The neutral Ge$_\text{Fe}$ defect in Rh$_{4}$FeMg$_{2}$Ge (space group P4/mmm) (simulation box of 32 atoms) was studied in r²SCAN+rVV10, where its density of states within about 0.4 eV of the Fermi level equals 0.237 states/eV per atom, its spin polarisation near the Fermi level equals -11.64 %, its net spin moment of the cell equals 14.14 μB and its largest spin moment on one atom equals 3.576 μB.
Within HISS, a free-standing 2D crystal of RhBr$_{3}$ (space group C2/m) (1L) is found to have a calculated band gap of 3.63 eV.
Within PBEsol, a neutral Zn vacancy (next to 4 Ag, 3 Al and 5 Zn) in Ag2Zn3Al2 (space group C2/m) (28-atom cell, from the pure elements) is found to have a defect formation energy of 0.53 eV.
Within r²SCAN+SOC, the (001) surface of BaTeS3 (space group Pnma) (16.5 Å film) (remark: doubtful: it includes the strain energy of another functional's geometry) is found to have a surface energy of 0.29 J/m².
Within r²SCAN+rVV10, InFe$_{2}$Hf$_{3}$(101) surface (space group P4/mmm) (11.7 Å thin film) is found to have a work function of 3.78 eV.
Within PBEsol+D3, C substituting for S in GeS2 (space group P42/nmc) (1 in 16) is found to have a net spin moment of the cell of 2 μB and a largest spin moment on one atom of 0.514 μB.
Within HSE06, the neutral Va$_\text{Sb}$ defect (site 1 of 2) in Ga$_{7}$P$_{3}$As$_{2}$Sb$_{2}$ (space group P1) (28-atom simulation cell, with respect to the elemental phases) (remark: doubtful: it includes the strain energy of another functional's geometry) is found to have a defect formation energy of 3.19 eV.
Within PET-OMat-S (machine-learned potential), a neutral Sb interstitial in SnSb11 (space group P3m1) (48-atom cell, Sb-rich) is found to have a defect formation energy of 2.24 eV.
Within PET-OMAD-S (machine-learned potential), the neutral Sb$_\text{Te}$ defect (site 1 of 2) in SnLa$_{8}$Sb$_{3}$Te$_{4}$ (space group R$\bar{3}$m) (32-atom simulation cell, with respect to the elemental phases) (remark: doubtful: it relaxed to a cell whose proportions differ from the given one's by over 8%) is found to have a defect formation energy of 0.81 eV.
The Zn$_\text{Hf}$ defect in HfSi$_{2}$ (space group C2/c) (1/10 substitution) was studied in HSE06, where its density of states within about 0.4 eV of the Fermi level equals 0.175 states/eV per atom.
The (101) surface of Nb5IrRh4 (space group P4/mmm) (11.2 Å film) was studied in HISS, where its density of states within about 0.2 eV of the Fermi level equals 0.536 states/eV per atom.
Within PBEsol, the neutral Va$_\text{Zn}$ defect (5-fold site) in Ga$_{5}$Zn$_{3}$Sr$_{2}$ (space group P$\bar{4}$m2) (30-atom simulation cell, with respect to the elemental phases) is found to have a defect formation energy of 1.19 eV.